With MGGAC, we obtain for BaFeCuGa5 (C2/m) an average DOS within approximately ±0.4 eV of the Fermi level of 0.373 states/eV per atom, a spin polarization around the Fermi energy of -22.36 % and a largest local spin magnetic moment μ$_{spin}$ of 2.209 Bohr magnetons.
With DFT-PBEsol, we obtain for gallium substituting for titanium in CaTi$_{2}$O$_{4}$ (Cmcm, No. 63) (1/12 substitution) an average DOS within approximately ±0.4 eV of the Fermi level of 0.404 states/eV per atom.
With mBEEF, we obtain for Mg3ZrCu4 (R-3m) an average DOS within approximately ±0.4 eV of the Fermi level of 0.420 states/eV per atom.
With r²SCAN+SOC, we obtain for NiAgCu$_{5}$ (I4mm, No. 107) an average DOS within approximately ±0.4 eV of the Fermi level of 0.513 states/eV per atom.
Calculations on HfFe$_{2}$Al (Immm, No. 71) with optB88-vdW yield an average DOS within approximately ±0.4 eV of the Fermi level of 1.065 states/eV per atom, a spin polarization around the Fermi energy of -42.07 % and a largest local spin magnetic moment μ$_{spin}$ of 0.459 Bohr magnetons.
With rVV10, we obtain for Bi substituting for Te in Hf4S7Te (Pm) (1 in 4) an average DOS within approximately ±0.4 eV of the Fermi level of 0.208 states/eV per atom.
Calculations on silver substituting for palladium (4-fold site) in LaPd$_{2}$Al$_{2}$ (P4/nmm, No. 129) (1/16 substitution) with DFT-PBEsol yield an average DOS within approximately ±0.4 eV of the Fermi level of 0.731 states/eV per atom.
With r²SCAN+SOC, we obtain for SrPt$_{5}$Sb (P$\bar{1}$, No. 2) an average DOS within approximately ±0.4 eV of the Fermi level of 0.626 states/eV per atom.
With DFT-HSE06, we obtain for Co3LiGa2 (P4/mmm) an average DOS within approximately ±0.4 eV of the Fermi level of 0.253 states/eV per atom, a spin polarization around the Fermi energy of -21.05 % and a largest local spin magnetic moment μ$_{spin}$ of 2.217 Bohr magnetons.
With DFT (LDA), we obtain for a neutral La vacancy (site 4 of 5) in MgLa14Bi (P4/mmm) (32-atom cell) an average DOS within approximately ±0.4 eV of the Fermi level of 1.398 states/eV per atom.
Calculations on a neutral Ca vacancy in Ca2NiAgC (P4/mmm) (30-atom cell) with optPBE-vdW yield an average DOS within approximately ±0.4 eV of the Fermi level of 0.386 states/eV per atom.
Calculations on a neutral gold vacancy defect in Mg$_{4}$Pt$_{2}$PdAu (R$\bar{3}$m, No. 166) (simulation box of 32 atoms) with DFT-r2SCAN yield an average DOS within approximately ±0.4 eV of the Fermi level of 0.318 states/eV per atom.